Simulation summary

r2SCAN meta-GGA gives Eu substituting for Ba in BaPtGaSn2 [I4mm] (1 in 5) an energy of substitution of 0.17 eV. HSE06 hybrid DFT gives a film, in (100) orientation, of TaRuRhGe (about 8 Å thick, with Co for the outermost Rh) a calculated energy gap of 0.00 eV. mBEEF gives a sheet of SnAs a valence band maximum below the vacuum level of 5.78 eV. DFT (PBEsol) predicts that V_Pd× (site 2 of 5) in TiPd₁₄Sn [P4/mmm] (32-atom cell, from the pure elements) has a formation energy of 1.41 eV. MACE-MPA-0 (machine-learned potential) gives Ba₂SrLu₄O₉ [R3] a Hill shear modulus of 56.49 GPa, an E_Hill of 145.2 GPa, an elastic constant C11 of 204.2 GPa, an elastic constant C12 of 85.05 GPa, an elastic constant C13 of 54.71 GPa and an elastic constant C33 of 218.0 GPa. r²SCAN+rVV10 predicts that SrCu₂O₃ [Cmmm] has a density of states N(E) averaged over approximately E_F ± 0.4 eV of 0.299 states/eV per atom. r2SCAN meta-GGA gives Co₃AgCu₃ [R3m] a density of states N(E) averaged over approximately E_F ± 0.2 eV of 0.555 states/eV per atom, a spin polarization near E_F of -51.91 % and a maximum local spin moment of 1.960 μB. RPA@r²SCAN predicts that ScIn₂AlGaN₅ [Cm] has an E_f of -0.74 eV/atom.